Calculated properties

## half-Heusler ThNiSn
hybrid DFT (HSE06) results
theoretical minimum direct band gap: 0.61 eV

## Na2MnP (space group P4/nmm, #129)
DFT (r2SCAN) results
density ρ: 2.32 g/cm³
energy relative to competing phases: 24 meV per atom
cohesive energy per atom: 2.70 eV/atom
density of states at the Fermi energy: 0.19 per eV per atom

## Co3ZnAl2 (space group P-3m1, #164)
DFT (r2SCAN) results
remark: the magnetic order is undecided
largest site-resolved magnetic moment: 0.30 μB
magnetization: 0.00 T
Fermi-level spin polarization magnitude: 0.0 %
energy of the lowest non-ferromagnetic order relative to the ferromagnetic state: -1 meV per magnetic atom

## Gd2MnC2Br (space group Amm2, #38)
DFT-PBE results
density ρ: 7.08 g/cm³
energy relative to competing phases: 64 meV per atom
cohesive energy per atom: 5.37 eV/atom
density of states at the Fermi energy: 0.40 per eV per atom

## HfBe4C3 (space group R-3m, #166)
r²SCAN+rVV10 results
magnetic moment per atom: 0.00 μ_B/atom

## La2TiVO6 (space group R-3, #148)
hybrid DFT (HSE06) results
theoretical bandgap energy: 1.82 eV

## La2FeSb4 (space group P-4m2, #115)
DFT (r2SCAN) results
volume per atom: 28.6 A^3/atom

## Ni3Pt5O12 (space group Immm, #71)
r²SCAN+U results
magnetic moment per atom: 0.00 μ_B/atom

## SrHCl (space group P4/nmm)
G0W0 with the Bethe-Salpeter equation (from r²SCAN) results
theoretical optical energy gap from BSE on top of G0W0: 5.90 eV
lowest zero-momentum exciton energy EX (G0W0/BSE): 5.90 eV
theoretical Eb of the optical-gap exciton: 0.52 eV

## Be4AlPS4 (space group P21, #4)
DFT-PBE results
E_f: -0.93 eV/atom

## K2HgTe (space group Fm-3m, #225)
DFT (r2SCAN) results
density ρ: 4.73 g/cm³
energy relative to competing phases: 6 meV per atom
cohesive energy per atom: 2.02 eV/atom

## RbInCrF4 (space group Cm, #8)
r²SCAN+U results
magnetic moment per atom: 0.00 μ_B/atom

## LaEuAl2O6 (space group Fm-3m, #225)
DFT (r2SCAN) results
density ρ: 6.89 g/cm³
energy relative to competing phases: 24 meV per atom
cohesive energy per atom: 6.46 eV/atom
density of states at the Fermi energy: 0.24 per eV per atom

## Cs2SbIBr6 (space group Fm-3m)
HSEsol results
magnetic moment per atom: 0.00 μ_B/atom

## Ti2TcSn (space group P4/mmm, #123)
DFT (r2SCAN) results
E_f: -0.41 eV/atom

## LiCrTe2 (space group Fd-3m, #227), transition: Curie
r²SCAN fit to orders, Monte Carlo results
TC (energy-mapping method): 134 K

## Gd2Mg3Tl3 (space group Cmmm, #65)
DFT (LDA) results
E_f: -0.34 eV/atom

## aluminum vanadate (AlVO4) (space group P21/c, #14)
DFT (r2SCAN) results
magnetic moment per atom: 0.00 μ_B/atom

## fergusonite YNbO4 (space group C2/c)
hybrid DFT (HSE06) results
E_f: -3.30 eV/atom

## MnFe2Se4 (space group I222), transition: Néel
r²SCAN fit to orders results
T_N^MF (total-energy mapping): 2055 K
Weiss constant from a fit to ordered spin states: -1410 K

## TiBe3 (space group R-3m, #166)
DFT-PBE results
density ρ: 3.04 g/cm³
energy relative to competing phases: -4 meV per atom
cohesive energy per atom: 4.32 eV/atom
density of states at the Fermi energy: 0.42 per eV per atom
observed: density 3.008 g/cm³ (X-ray density)

## shandite Co3InSnS2
DFT (r2SCAN) results
G: 72 GPa
Young modulus: 178 GPa

## Sr2GaSbO6 (space group R-3, #148)
DFT (r2SCAN) results
theoretical minimum direct band gap: 2.33 eV

## Sr2Cu2PdO4Cl2 (space group I4/mmm, #139)
a study of an altermagnet's splitting in HSE06 (with r²SCAN+rVV10's k-mesh correction) results
remark: from a coarse k-mesh
average altermagnetic splitting ⟨ΔE⟩ from HSE06: 0.041 eV